DFT results

formula  system  theory  shortest bond length from W to the ligand's alcohol O [Å]  longest bond length from W to the ligand's alcohol O [Å]  d_min(W=O) [angstrom]  longest W=O bond length [angstrom]  W–O distance to the aqua ligand [angstrom]
[WO3(C2H4O2)(H2O)]2- (solvent: water)  distorted octahedral, singlet, ligand bound by 2 alcohol O; ligand, in any protonation state: ethylene glycol  B3LYP-D4/C-PCM with no outer waters  2.066  2.081  1.775  1.800  2.715